ScCuSi (space group P$\bar{6}$2m), at the r2SCAN equilibrium geometry by HSE06 + Boltzmann transport with a constant mean free path (remark: not checked against measurements) → transverse orbital magnetoresistance Δρ/ρ (averaged over three axes, with field times mean free path at 100 T nm) 1.1 %, transverse orbital magnetoresistance Δρ/ρ (averaged over three axes, with field times mean free path at 1000 T nm) 56 %, longitudinal orbital magnetoresistance Δρ/ρ (averaged over three axes, with field times mean free path at 100 T nm) 0.36 %, longitudinal orbital magnetoresistance Δρ/ρ (averaged over three axes, with field times mean free path at 1000 T nm) 10 %
C40 HfSn$_{2}$, at the r2SCAN equilibrium geometry by r²SCAN + Boltzmann transport with a constant mean free path (remark: not checked against measurements) → transverse orbital magnetoresistance Δρ/ρ (averaged over three axes, with field times mean free path at 100 T nm) 1.1 %, transverse orbital magnetoresistance Δρ/ρ (averaged over three axes, with field times mean free path at 1000 T nm) 43 %, longitudinal orbital magnetoresistance Δρ/ρ (averaged over three axes, with field times mean free path at 100 T nm) 0.73 %, longitudinal orbital magnetoresistance Δρ/ρ (averaged over three axes, with field times mean free path at 1000 T nm) 20 %
SnTa$_{3}$S$_{6}$ (space group P6$_{3}$/mcm), at the r2SCAN equilibrium geometry by r²SCAN + spin-orbit coupling + Boltzmann transport with a constant mean free path (remark: not checked against measurements) → transverse orbital magnetoresistance Δρ/ρ (averaged over three axes, with field times mean free path at 100 T nm) 2.7 %, transverse orbital magnetoresistance Δρ/ρ (averaged over three axes, with field times mean free path at 1000 T nm) 71 %, longitudinal orbital magnetoresistance Δρ/ρ (averaged over three axes, with field times mean free path at 100 T nm) 0.039 %, longitudinal orbital magnetoresistance Δρ/ρ (averaged over three axes, with field times mean free path at 1000 T nm) 0.40 %
Sr$_{3}$Tl$_{5}$ (space group Cmcm), DFT-r2SCAN optimised structure, b$_{0}$ < a$_{0}$ < c$_{0}$ by HSE06 + Boltzmann transport with a constant mean free path (remark: not checked against measurements) → transverse orbital magnetoresistance Δρ/ρ (averaged over three axes, with field times mean free path at 100 T nm) 4.5 %, transverse orbital magnetoresistance Δρ/ρ (averaged over three axes, with field times mean free path at 1000 T nm) 83 %, longitudinal orbital magnetoresistance Δρ/ρ (averaged over three axes, with field times mean free path at 100 T nm) 2.5 %, longitudinal orbital magnetoresistance Δρ/ρ (averaged over three axes, with field times mean free path at 1000 T nm) 38 %